Simulation summary

When AlN (Fm-3m) is calculated with PET-OMat-S (machine-learned potential), the relative energy vs. the wurtzite polymorph is 178.0 meV atom⁻¹.
Experiment gives TiO2 (phase not stated) a band gap of 3.2 eV (pure). When tetragonal titanium dioxide (P4<sub>2</sub>/nmc, tetragonal) is calculated with r2SCAN, the theoretical E<sub>g</sub> is 2.94 eV.
We ran PBE on tetragonal AgCo<sub>2</sub>Ni (P4mm, tetragonal) and found that its electronic DOS in a window of about ±0.2 eV centered on the Fermi energy is 1.043 states/eV per atom, its average v<sub>F</sub> is 2.853 10⁵ m/s, its DOS spin polarization near E<sub>F</sub> is -66.47 %, its largest local magnetic moment (spin contribution) is 1.705 μB, its intraband plasma frequency ω<sub>p</sub> (isotropic average) is 5.963 eV and its intraband plasma frequency ω<sub>p</sub> (E ∥ ab) is 6.272 eV.
We ran PBE on wurtzite beryllium telluride (P6<sub>3</sub>mc, hexagonal) and found that its mean atomic volume is 22.7 Å³ per atom.